Simulation summary

formula; case; functional; remark; result
silicon (100) surface in the 2×1 reconstruction with one hydrogen atom at each end of every dimer; etch step (*Si)2(*SiH)Si• + SF4(g) → (*Si)2(*SiH)SiF + SF3(g) (the dangling bond taking F from SF4), 1.18 nm² cell; HSE06-D3(BJ)//r²SCAN+rVV10 with a CCSD(T) cluster correction; "this method missed its lab check on barriers; semilocal DFT tends to lower or remove radicals' barriers"; "E_act (adsorbed reactants → TS) 0.59 eV; transition-state energy minus the sum of the isolated reactant energies 0.32 eV"
amorphous SiO2 with 4.1 OH per nm²; "etch step (*O)2SiF2 + SF4(g) → (*O)SiF3 + *OSF3 (SF4 breaking the Si-O back bond; once the site has reacted with 1 HF), at the Si that starts bonded to F at 1.57, F at 1.58, O at 1.59 and O at 1.61 Å, whose 1.61 Å bond breaks, 1.45 nm² cell"; rev-vdW-DF2//r²SCAN+rVV10; "r2SCAN+rVV10 missed its lab check on barriers; a higher saddle may lie on the way; a lower path may exist; one patch of a glass that a learned potential made; one site of one small amorphous model; the surface is metastable, as it has a lower form"; "E_act (adsorbed reactants → TS) 0.64 eV; transition-state energy minus the sum of the isolated reactant energies 0.07 eV; energy barrier for the reverse reaction 0.39 eV"
(001)-oriented silicon with a chemisorbed hydrogen adlayer (2×1 reconstruction); reaction GaCH3(g) + H* → GaH(CH3)* (insertion in a surface bond) at a surface Ge atom next to Ge, 2.36 nm² cell; r²SCAN+rVV10; not checked against measurements; "E_act (adsorbed reactants → TS) 0.65 eV; energy of the activated complex with the isolated reactants taken as zero -0.03 eV; backward energy barrier 1.51 eV"
(111) surface of germanium with every outermost atom terminated by a single hydrogen atom; etch step (*Ge)GeH3 → *GeH + GeH2(g) (GeH2 leaving), 1.25 nm² cell; r²SCAN+rVV10; "this method missed its lab check on barriers; a lower path may exist; the products lie above the transition state; the saddle covers only part of the step"; "E_a 1.56 eV; overall E_a (max. rise from any state to a later one, incl. desorption) 2.42 eV"
hydroxylated monoclinic HfO₂ (1̄11) with terminal and bridging OH densities of 2.3 and 2.3 nm⁻² respectively; "reaction O-AlEt2* + H2O → O-AlEt(OH)* + C2H6 (co-reactant's ligand exchange; following O-H* + AlEt3 → O-AlEt2* + C2H6; the grafted Al is bonded to one O and one OH of the surface), 1.31 nm² cell"; r²SCAN+rVV10; "this method missed its lab check on barriers; a higher saddle may lie on the way; the barrier may be largely the molecule's release from another site"; "E_act (adsorbed reactants → TS) 1.04 eV; energy of the activated complex with the isolated reactants taken as zero -0.40 eV; reverse barrier from the adsorbed products 2.23 eV"
hydroxylated rutile SnO₂(110) with terminal OH at 4.7 nm⁻² and bridging OH at 4.7 nm⁻²; "reaction O-H* + O-Sn(OMe)3* → (O)2Sn(OMe)2* + MeOH (later ligand exchange; following O-H* + Sn(OMe)4 → O-Sn(OMe)3* + MeOH; the grafted Sn is bonded to one O and one OH of the surface), 1.29 nm² cell"; rev-vdW-DF2//r²SCAN+rVV10; "r2SCAN+rVV10 missed its lab check on barriers; a lower path may exist; sensitive to the slab's thickness; the starting surface has a lower form"; "E_a 0.46 eV; reverse barrier from the adsorbed products 0.33 eV; effective energy barrier including the desorption step (largest climb from any state to any later state) 0.89 eV"
silicon-rich hydrogenated amorphous silicon nitride (SiN:H) with 13% H (modelled as Si52N56H16); reaction Si-H + HBr → Si-Br + H2 of one molecule with one Si-H bond, at one 1.48 Å bond picked as typical, with the attacked Si bonded to 1 H, 2 N and 1 Si, and the leaving H to 1 Si; rev-vdW-DF2 on r²SCAN+rVV10 geometries; "barely checked against measurements; the glass is a bond-switching model; other bonds change too; probably about 0.2 eV too low, to judge by coupled cluster on molecules; the highest of 3 saddles; the molecule is no longer intact at the start; a higher saddle may lie on the way"; energy barrier relative to the most stable pre-reaction complex at the bond 1.86 eV
(0001) surface of β-Si₃N₄ covered by 6.0 NH₂ and 6.0 NH per nm²; reaction N-H* + SiH2Cl2 → N-SiH2Cl* + HCl (first ligand exchange), 1.50 nm² cell; RPBE//r²SCAN+rVV10; "r2SCAN+rVV10 missed its lab check on barriers; the saddle may be that of another motion"; kinetic barrier, largest minimum-to-TS energy rise 0.64 eV
bare Ir(111); reaction SiCl4 → SiCl3* + Cl* (dissociative adsorption), 1.02 nm² cell; RPBE//r²SCAN+rVV10; r2SCAN+rVV10 missed its lab check on barriers; "barrier height referenced to the adsorbed state 0.01 eV; ΔE‡ measured from the infinitely separated reactants 0.80 eV; activation energy for the back reaction 0.92 eV; energetic span δE, max(E_j − E_i) with state j after state i 0.80 eV"
clean InAs(110) surface; "reaction H2O(g) → OH* + H* (dissociative adsorption; OH goes to the In atom and H to the As atom) at two bonded surface atoms (bare In and bare As), 1.57 nm² cell"; r²SCAN+rVV10; this method missed its lab check on barriers; "barrier height referenced to the adsorbed state 1.59 eV; ΔE‡ measured from the infinitely separated reactants 0.71 eV; activation energy for the back reaction 0.51 eV"
unmodified anatase TiO₂(001); etch step CF4(g) → CF3 (on 1 O and 1 Ti) + F (on 1 Ti), with the surface's Ti-O parted (CF4 breaking its C-F bond), 1.28 nm² cell; ωB97M-V//r²SCAN+rVV10; "not checked against measurements; a higher saddle may lie on the way; the saddle covers only a later part of the step; the surface is metastable, as it has a lower form"; "E(TS) − E(adsorbed state) 1.88 eV; relative energy of the transition state, with the separated reactants as zero 1.63 eV; highest overall barrier between any state and a later state on the energy profile 1.88 eV"
fluorinated α-Al₂O₃(0001) slab with a terminal F density of 5.1 nm⁻² and a bridging F density of 5.1 nm⁻²; etch step *AlF2 + *O + HF(g) + H2O(g) → *AlF2-F + *O-H + H2O(g) (HF splitting its H-F bond over AlF2 and O, with H2O as the proton's relay), 1.37 nm² cell; r²SCAN+rVV10; "not checked against measurements; a barrierless path may exist; a better way to the gas may need less; a higher saddle may lie on the way; no saddle was found; other bonds change too; the product isn't quite the equation's"; ΔE‡ relative to the initial state of the path 1.87 eV